DFT results

Calculations on Cd3Se2S [Cmc21] with PET-OMat-S+D3(BJ) (machine-learned potential) yield a ΔE_mix vs. P63mc CdS and P63mc CdSe of 1.234 meV/atom.